formula  symmetry  system  functional  remark  result
MgHg₂Te₃  P3m1, trigonal  -  PBE+D3  doubtful: it includes the strain energy of another functional's geometry  formation energy -0.33 eV per atom
CaAg  Cmcm, orthorhombic  -0.5% biaxial strain in the (001) plane  PBE  -  N(E) within ~0.2 eV of E_F 0.595 states/eV per atom; mean magnitude of the group velocity on the Fermi surface 5.579 10⁵ m/s; strain energy 0.309 meV per atom; ⟨σ_∥⟩ (tension positive) -0.259 GPa
NaBiSe₂  R3̄m, rhombohedral  -  PET-MAD-S 1.6 (machine-learned potential)  without LO-TO splitting  highest-frequency Γ mode without LO–TO splitting 169 cm-1
Sr2TiNbO6  P4/mmm  +1.5% biaxial strain in the (001) plane  PBE  -  out-of-plane strain normal to (001) -0.824 %
InLiH2F2  R3m  -  PBEsol  -  volume 10.9 A^3/atom
CdMgAsCl  P3m1, trigonal  -  PBE+D3(BJ)  -  volume 27.7 A^3/atom
NaGaSSe  -  freestanding sheet  LDA (VWN)  -  N(E) within ~0.2 eV of E_F 1.302 states/eV per atom
PbSnO₂Se  P4/mmm, tetragonal  -  r2SCAN+rVV10  -  N(E) within ~0.2 eV of E_F 0.048 states/eV per atom